When Cd3K2GeP4(02-21) (No. 164) is calculated with DFT-r2SCAN, the ionisation energy is 3.70 eV.
We ran r2SCAN+rVV10 on CdBa2Sb2(130) (No. 36) and found that its ionisation energy is 3.32 eV.